First-principles data

| Crystal | Case | Method | Remark | E_surf (mean of both faces, relative to the equally strained crystal) [J m-2] | ΔE vs. unstrained bulk m-phase (P21/c) [meV per cation] | Energy of the corresponding bulk at the same strain with respect to unstrained monoclinic (P21/c) bulk [meV per cation] |
|---|---|---|---|---|---|---|
| unsupported 8-cation-layer (110) slab cleaved from ferroelectric o-HfO2 (Pca21) | ε_biaxial = +1.5%, bare slab, polar axis ∥ [001] | one-shot HSE06 on r2SCAN+rVV10 orbitals and geometries | not checked against measurements | 1.59 | 556.5 | 89.0 |